Computed values

gaseous HfI(NMe2)⁺, doublet, cation of: (dimethylamido)iodohafnium by ωB97X-D3(BJ) => Hf-I internuclear distance 2.584 Å, Hf-N internuclear distance 1.936 Å, θ(I–Hf–N) 111 deg
the gas-phase ligand exchange HfCl4 + SiH2I2 → HfCl3I + SiH2ClI by ωB97X-D3(BJ) => distance between the newly bonded Hf and I atoms in the first product 2.65 Å, Mayer bond order of the first product's new hafnium–iodine bond 1.21, Hirshfeld charge of Hf in the first product 0.59 e, interatomic distance R(Si-Cl) of the newly created bond in the second product 2.04 Å, Mayer bond order between the newly bonded Si and Cl atoms in the second product 1.18, net charge on Si in the second product from Hirshfeld population analysis 0.30 e
gas-phase ligand-exchange reaction HfCl₄ + AlI₃ → HfCl₃I + AlClI₂ by ωB97X-D3(BJ) => distance between the newly bonded Hf and I atoms in the first product 2.65 Å, Mayer bond order of the first product's new hafnium–iodine bond 1.21, Hirshfeld charge of Hf in the first product 0.59 e
gas-phase ligand-exchange reaction HfI₄ + Al(CH₃)₂Cl → HfClI₃ + Al(CH₃)₂I by ωB97X-D3(BJ) => r(Hf–I) of the reacting bond in the first reactant 2.64 Å, Mayer bond order (MBO) of the reactive Hf–I bond in the first reactant 1.26, Hirshfeld charge of Hf in the first reactant 0.39 e, reacting Al-Cl bond distance in reactant 2 2.11 Å, Al–Cl Mayer bond order in the second reactant (reacting bond) 1.14, Hirshfeld partial charge on the Al atom of the second reactant 0.58 e